Formula	Symmetry	Case	Theory	Remark	Result
AlB2-type zirconium diboride	-	Ru(Zr), 1/8 substitution	PBEsol	-	substitution energy 4.04 eV
MgCd3Zn2Se6	P3m1, no. 156	neutral V(Se) (site 3 of 6), relative to the pure elements, supercell of 48 atoms	PET-OMat-S (machine-learned potential)	-	formation energy 2.65 eV
ordered Sr0.5Ca0.5UO4	P2/m, no. 10	-	r²SCAN	-	crystallographic density D_x 7.649 g cm⁻³; average nearest-neighbor distance ⟨d_NN⟩ 2.165 Å; cell length a 6.456 Å; unit-cell parameter b 3.892 Å; c-axis length 6.749 Å; β (conventional cell) 110.5 °
PrAgSb2	P4/nmm, no. 129	-	r²SCAN	-	magnetic moment per atom 0.51 Bohr magnetons per atom
Hf4ZrS9Se	P3m1	neutral Hf interstitial, 60-atom cell	rev-vdW-DF2	doubtful	net spin magnetic moment per cell 0.004 Bohr magnetons
Sn5Ge5Si6	Cm	Sb substituting for Ge (site 2 of 5), 20% Sb	rev-vdW-DF2	-	calculated energy gap between occupied and unoccupied states 0.000 eV
MgAg2SiS4	Fmm2, no. 42	-	B1WC	-	strong optical absorption onset E_onset at 10 μm⁻¹ 4.066 eV; reflectance R at λ = 589 nm 16.72 %; refractive index at 589 nm 2.384; extinction coefficient κ (λ = 589 nm) 0.000; refractive index at 193 nm 2.458; extinction coefficient κ (λ = 193 nm) 1.105
Sn2GeS2Se4	-	nanosheet	WC	-	ionisation energy 5.94 eV
PbVAsO6	P312, no. 149	-	HISS+SOC	doubtful	electron band mass 1.30 m0
V4Al5(001) slab	I4/mmm, no. 139	film 7.1 angstroms in thickness	v2-sregTM	-	workfunction 4.47 eV
Fe6Co4PtNi	P4mm, no. 99	-	LDA	-	N(E) within ~0.4 eV of E_F 1.104 states/eV per atom; spin polarization ratio near the Fermi energy -65.91 %; largest single-site spin moment (m_max) 2.834 Bohr magnetons
Zr2N2O(100) slab	I4/mmm, no. 139	film 8.0 angstroms in thickness	LDA	-	electron affinity χ 2.91 eV